Relaxed structures from a DFT study of a free-standing (101) film of 6 cation layers cut from rutile (P42/mnm) TiO2; 2×1 cell, with 1 × (O replaced by 2 Cl) on each face per 50 Å² cell

They can include metastable forms, forms that only their symmetry keeps from distorting, and reference structures, such as a clean host or a free molecule. Many lattices were held, and may come from another functional. Learned potentials proposed many of the starting structures, and made any amorphous part.

A film (4 Cl, 46 O and 24 Ti atoms), relaxed in r2SCAN+rVV10:
74
Lattice="9.1678 0 0 0 5.4515 0 0 0 30.6" pbc="T T F"
Cl 6.195 0.245 7.004
Cl 0.422 0.834 7.547
O 3.52 1.069 8.355
O 7.846 3.535 8.394
O 3.199 3.784 8.391
Ti 6.842 4.913 9.003
Ti 2.389 5.27 9.008
Ti 4.31 2.484 9.133
Ti 0.026 2.605 9.236
O 5.987 1.379 9.755
O 5.475 4.033 9.774
O 0.907 4.064 9.819
O 1.365 1.387 10.022
O 7.828 5.317 10.669
O 3.677 2.546 10.832
O 8.284 2.578 10.848
O 3.197 5.263 10.781
Ti 6.807 1.355 11.346
Ti 2.267 1.302 11.576
Ti 4.6 4.148 11.63
Ti 0.012 4.166 11.652
O 5.5 0.212 12.283
O 5.978 2.93 12.285
O 1.39 2.952 12.347
O 0.908 0.2 12.378
O 7.786 1.434 13.298
O 3.214 1.453 13.336
O 3.698 4.172 13.277
O 8.237 4.179 13.268
Ti 2.27 2.945 14.023
Ti 6.866 2.904 13.972
Ti 4.582 0.281 14.11
Ti 9.093 0.32 14.129
O 0.904 1.808 14.836
O 5.498 1.81 14.803
O 1.38 4.533 14.805
O 5.99 4.542 14.803
O 3.686 0.31 15.767
O 8.266 0.308 15.81
O 3.194 3.045 15.781
O 7.791 3.029 15.765
Ti 6.867 4.538 16.469
Ti 2.217 4.551 16.477
Ti 4.549 1.89 16.569
Ti 9.166 1.949 16.618
O 5.507 3.388 17.25
O 1.367 0.675 17.33
O 5.984 0.667 17.312
O 0.905 3.419 17.299
O 3.686 1.893 18.247
O 3.205 4.652 18.216
O 8.268 1.916 18.308
O 7.788 4.629 18.307
Ti 6.888 0.695 18.943
Ti 2.305 0.677 18.959
Ti 4.563 3.543 19.016
Ti 9.092 3.491 19.245
O 1.41 2.271 19.746
O 5.97 2.3 19.757
O 5.49 5.033 19.809
O 0.95 4.981 19.921
O 3.659 3.459 20.569
O 3.198 0.783 20.773
O 7.766 0.813 20.821
O 8.28 3.471 20.842
Ti 2.315 2.244 21.36
Ti 6.602 2.355 21.455
Ti 4.685 5.021 21.584
Ti 9.126 5.381 21.59
O 5.486 1.063 22.198
O 0.97 1.309 22.195
O 5.816 3.777 22.237
Cl 2.71 4.014 23.044
Cl 8.482 4.615 23.596

A film (4 Cl, 46 O and 24 Ti atoms), relaxed in r2SCAN+rVV10:
74
Lattice="9.1678 0 0 0 5.4515 0 0 0 30.5" pbc="T T F"
Cl 5.243 2.998 6.979
Cl 1.861 3.577 7.498
O 7.932 3.801 8.308
O 3.608 0.813 8.36
O 8.246 1.064 8.353
Ti 4.606 2.2 8.98
Ti 9.049 2.555 8.996
Ti 7.14 5.216 9.075
Ti 2.258 5.323 9.174
O 5.978 1.314 9.738
O 5.47 4.111 9.727
O 1.375 1.333 9.768
O 0.921 4.111 9.989
O 3.622 2.601 10.627
O 8.253 2.549 10.747
O 3.162 5.306 10.801
O 7.777 5.28 10.784
Ti 4.631 4.092 11.311
Ti 2.227 1.401 11.594
Ti 6.825 1.374 11.586
Ti 0.009 4.043 11.551
O 5.479 0.21 12.243
O 0.887 0.236 12.303
O 1.373 2.925 12.341
O 5.957 2.941 12.251
O 3.213 1.449 13.207
O 7.76 1.454 13.232
O 3.681 4.158 13.257
O 8.236 4.186 13.301
Ti 4.565 0.208 14.004
Ti 9.153 0.279 14.042
Ti 2.381 3.022 14.016
Ti 6.848 3.026 13.993
O 0.907 1.804 14.8
O 5.481 1.815 14.75
O 1.389 4.533 14.752
O 5.975 4.55 14.77
O 3.671 0.324 15.7
O 8.265 0.313 15.75
O 3.19 3.046 15.748
O 7.771 3.029 15.73
Ti 4.592 1.849 16.457
Ti 0.013 1.919 16.496
Ti 2.197 4.557 16.484
Ti 6.897 4.553 16.507
O 0.897 3.421 17.243
O 5.51 3.394 17.199
O 1.365 0.679 17.293
O 5.987 0.674 17.267
O 3.692 1.892 18.196
O 7.789 4.638 18.249
O 3.205 4.654 18.158
O 8.268 1.918 18.258
Ti 2.351 0.727 18.906
Ti 6.921 0.754 18.914
Ti 4.57 3.536 18.949
Ti 9.115 3.487 19.189
O 1.416 2.274 19.699
O 5.969 2.299 19.716
O 5.493 5.03 19.753
O 0.956 4.979 19.873
O 3.657 3.468 20.511
O 3.203 0.794 20.732
O 7.768 0.814 20.763
O 8.276 3.469 20.773
Ti 2.321 2.255 21.326
Ti 6.605 2.363 21.424
Ti 4.697 5.024 21.504
Ti 9.14 5.378 21.52
O 5.499 1.064 22.147
O 0.97 1.314 22.14
O 5.815 3.778 22.192
Cl 2.719 4.003 23.002
Cl 8.505 4.579 23.521

A film (4 Cl, 46 O and 24 Ti atoms), relaxed in r2SCAN+rVV10:
74
Lattice="9.1678 0 0 0 5.4515 0 0 0 30.7" pbc="T T F"
Cl 0.925 2.89 6.996
Cl 3.931 0.909 7.804
O 8.172 0.945 8.494
O 7.618 3.662 8.542
O 3.29 3.698 8.589
Ti 8.978 2.512 8.901
Ti 2.302 5.011 9.311
Ti 7.049 5.21 9.296
Ti 4.498 2.608 9.417
O 1.46 1.343 9.847
O 0.854 4.081 9.914
O 5.968 1.353 9.983
O 5.461 4.089 9.998
O 8.286 2.537 10.941
O 3.175 5.277 10.903
O 3.688 2.556 11.015
O 7.765 5.275 10.975
Ti 2.126 1.402 11.545
Ti 6.862 1.482 11.627
Ti 9.146 4.033 11.703
Ti 4.665 4.216 11.786
O 0.879 0.232 12.412
O 1.4 2.954 12.426
O 5.475 0.258 12.467
O 5.997 2.977 12.463
O 3.175 1.427 13.417
O 7.775 1.444 13.427
O 3.692 4.17 13.424
O 8.289 4.159 13.416
Ti 4.513 0.305 14.237
Ti 9.156 0.284 14.159
Ti 2.332 2.914 14.153
Ti 6.883 2.94 14.206
O 0.905 1.827 14.941
O 5.489 1.82 14.933
O 1.396 4.553 14.906
O 5.995 4.552 14.936
O 3.675 0.325 15.91
O 8.279 0.316 15.904
O 3.189 3.046 15.889
O 7.784 3.041 15.911
Ti 2.203 4.561 16.591
Ti 6.891 4.625 16.589
Ti 0.022 1.931 16.702
Ti 4.578 1.911 16.71
O 1.366 0.681 17.449
O 5.994 0.688 17.44
O 0.906 3.422 17.405
O 5.505 3.408 17.373
O 3.203 4.658 18.335
O 3.69 1.905 18.372
O 8.276 1.925 18.423
O 7.798 4.649 18.425
Ti 2.32 0.683 19.081
Ti 6.924 0.719 19.091
Ti 4.579 3.566 19.13
Ti 9.097 3.492 19.35
O 1.416 2.282 19.859
O 5.978 2.315 19.882
O 5.496 5.049 19.931
O 0.96 4.989 20.041
O 3.665 3.474 20.689
O 3.204 0.799 20.891
O 7.772 0.822 20.936
O 8.284 3.476 20.949
Ti 2.322 2.267 21.469
Ti 6.61 2.377 21.58
Ti 4.69 5.039 21.702
Ti 9.146 5.392 21.705
O 5.498 1.076 22.318
O 0.975 1.324 22.309
O 5.818 3.791 22.361
Cl 2.709 4.035 23.158
Cl 8.497 4.609 23.704

A film (4 Cl, 46 O and 24 Ti atoms), relaxed in r2SCAN+rVV10:
74
Lattice="9.1678 0 0 0 5.4515 0 0 0 30.7" pbc="T T F"
Cl 5.97 0.147 6.99
Cl 2.967 3.639 7.803
O 8.438 0.935 8.544
O 7.897 3.668 8.491
O 3.609 0.972 8.595
Ti 7.082 5.227 8.897
Ti 4.585 2.291 9.307
Ti 9.018 2.477 9.297
Ti 2.392 5.335 9.425
O 5.438 4.076 9.849
O 6.041 1.362 9.906
O 1.433 1.364 9.997
O 0.929 4.079 9.982
O 3.714 2.557 10.899
O 7.771 5.258 10.937
O 8.297 2.547 10.975
O 3.203 5.283 11.021
Ti 4.767 4.128 11.544
Ti 0.037 4.207 11.628
Ti 6.913 1.306 11.679
Ti 2.234 1.493 11.801
O 5.489 0.233 12.421
O 6.006 2.955 12.411
O 0.896 0.252 12.461
O 1.42 2.99 12.47
O 7.764 1.426 13.409
O 3.208 1.456 13.425
O 3.714 4.163 13.428
O 8.289 4.163 13.42
Ti 4.574 0.197 14.152
Ti 9.161 0.201 14.203
Ti 6.899 2.981 14.152
Ti 2.382 3.053 14.249
O 0.912 1.823 14.912
O 5.482 1.836 14.927
O 5.99 4.554 14.914
O 1.4 4.554 14.958
O 3.69 0.313 15.894
O 8.281 0.331 15.904
O 3.201 3.044 15.932
O 7.79 3.052 15.881
Ti 4.622 1.847 16.6
Ti 0.084 1.88 16.584
Ti 6.896 4.596 16.654
Ti 2.293 4.693 16.751
O 1.399 0.714 17.415
O 5.965 0.677 17.365
O 5.484 3.411 17.43
O 0.933 3.42 17.451
O 8.266 1.939 18.333
O 3.683 1.921 18.43
O 7.779 4.63 18.36
O 3.201 4.659 18.428
Ti 6.914 0.81 19.116
Ti 4.571 3.433 19.086
Ti 9.138 3.421 19.084
Ti 2.369 0.785 19.361
O 5.98 2.32 19.922
O 0.891 5.012 19.862
O 5.498 5.042 19.876
O 1.345 2.27 20.043
O 7.809 0.75 20.684
O 8.27 3.53 20.891
O 3.699 3.552 20.93
O 3.186 0.759 20.959
Ti 9.158 4.997 21.476
Ti 4.866 5.104 21.575
Ti 6.78 2.314 21.685
Ti 2.335 2.672 21.708
O 5.973 3.801 22.311
O 1.33 4.054 22.313
O 5.661 1.064 22.356
Cl 8.779 1.31 23.154
Cl 2.999 1.914 23.71

A film (4 Cl, 46 O and 24 Ti atoms), relaxed in r2SCAN+rVV10:
74
Lattice="9.1678 0 0 0 5.4515 0 0 0 30.4" pbc="T T F"
Cl 0.547 3.363 6.977
Cl 5.001 1.069 7.221
O 6.475 3.934 7.777
O 8.177 0.968 8.186
O 3.552 3.891 8.188
Ti 5.143 3.053 8.615
Ti 6.723 0.043 8.773
Ti 0.145 2.2 8.88
Ti 2.386 4.89 9.157
O 1.595 1.202 9.291
O 0.988 3.936 9.747
O 5.984 1.607 9.751
O 5.526 4.362 9.922
O 8.323 2.537 10.534
O 7.774 5.318 10.557
O 3.649 2.646 10.664
O 3.221 5.31 10.702
Ti 9.026 4.096 11.334
Ti 6.836 1.349 11.411
Ti 2.43 1.492 11.476
Ti 4.605 3.982 11.499
O 0.896 0.232 12.083
O 5.525 0.248 12.23
O 1.379 2.935 12.191
O 6.01 2.944 12.198
O 3.221 1.47 13.116
O 7.837 1.49 13.117
O 8.275 4.206 13.1
O 3.683 4.208 13.193
Ti 0.078 0.296 13.753
Ti 4.648 0.245 13.911
Ti 2.234 3.084 13.916
Ti 6.952 2.97 13.966
O 0.934 1.824 14.643
O 5.5 1.842 14.668
O 5.994 4.546 14.658
O 1.388 4.575 14.662
O 3.686 0.337 15.634
O 8.281 0.34 15.597
O 3.193 3.059 15.634
O 7.818 3.067 15.611
Ti 0.075 1.791 16.346
Ti 4.555 1.897 16.342
Ti 6.926 4.675 16.376
Ti 2.326 4.659 16.466
O 1.398 0.701 17.14
O 5.971 0.691 17.095
O 0.946 3.415 17.17
O 5.489 3.421 17.163
O 3.684 1.934 18.148
O 8.272 1.945 18.056
O 7.793 4.645 18.087
O 3.208 4.663 18.15
Ti 6.903 0.834 18.849
Ti 4.6 3.456 18.805
Ti 9.159 3.454 18.777
Ti 2.369 0.791 19.09
O 0.897 5.017 19.591
O 5.507 5.047 19.606
O 5.984 2.328 19.654
O 1.355 2.278 19.766
O 7.816 0.758 20.408
O 8.273 3.53 20.617
O 3.2 0.765 20.672
O 3.708 3.563 20.664
Ti 9.148 4.99 21.205
Ti 4.871 5.104 21.31
Ti 6.795 2.316 21.426
Ti 2.337 2.684 21.424
O 5.987 3.81 22.043
O 1.333 4.062 22.041
O 5.656 1.075 22.081
Cl 8.735 1.302 22.898
Cl 2.965 1.877 23.423

A film (4 Cl, 46 O and 24 Ti atoms), relaxed in r2SCAN+rVV10:
74
Lattice="9.1678 0 0 0 5.4515 0 0 0 30.5" pbc="T T F"
Cl 1.65 0.305 6.988
Cl 5.032 0.865 7.494
O 8.121 1.084 8.309
O 3.275 3.553 8.356
O 7.813 3.797 8.35
Ti 2.281 4.939 8.985
Ti 7.005 5.281 8.993
Ti 8.918 2.492 9.075
Ti 4.623 2.61 9.172
O 1.414 1.395 9.737
O 0.909 4.05 9.739
O 5.509 4.069 9.766
O 5.962 1.395 9.985
O 3.263 5.337 10.628
O 7.798 5.281 10.743
O 3.72 2.592 10.8
O 8.276 2.561 10.784
Ti 2.253 1.375 11.323
Ti 6.876 1.327 11.538
Ti 0.066 4.105 11.584
Ti 4.655 4.135 11.598
O 1.411 2.947 12.246
O 0.93 0.221 12.254
O 5.506 0.213 12.337
O 5.995 2.971 12.299
O 3.669 4.191 13.215
O 8.295 4.183 13.229
O 3.21 1.45 13.261
O 7.808 1.46 13.299
Ti 0.017 0.282 13.992
Ti 4.524 0.319 14.022
Ti 2.337 2.957 14.007
Ti 6.884 2.979 14.045
O 0.919 1.83 14.749
O 5.48 1.825 14.773
O 5.973 4.54 14.773
O 1.401 4.554 14.779
O 8.287 0.325 15.727
O 3.199 3.049 15.722
O 7.794 3.062 15.727
O 3.681 0.321 15.752
Ti 0.078 1.828 16.48
Ti 4.588 1.863 16.511
Ti 2.266 4.64 16.495
Ti 6.885 4.618 16.451
O 1.391 0.7 17.239
O 5.96 0.691 17.202
O 0.931 3.411 17.285
O 5.472 3.419 17.272
O 3.67 1.929 18.247
O 8.263 1.937 18.164
O 7.773 4.631 18.201
O 3.189 4.654 18.254
Ti 4.536 3.495 18.917
Ti 9.112 3.467 18.902
Ti 6.893 0.822 18.961
Ti 2.346 0.774 19.178
O 0.879 5.01 19.701
O 5.492 5.041 19.716
O 5.97 2.319 19.757
O 1.337 2.265 19.872
O 7.806 0.754 20.516
O 8.26 3.531 20.734
O 3.186 0.755 20.763
O 3.692 3.552 20.762
Ti 9.145 4.991 21.329
Ti 4.851 5.109 21.425
Ti 6.763 2.32 21.507
Ti 2.32 2.662 21.515
O 5.956 3.806 22.149
O 1.325 4.048 22.144
O 5.645 1.068 22.191
Cl 8.734 1.284 23.006
Cl 2.947 1.842 23.512
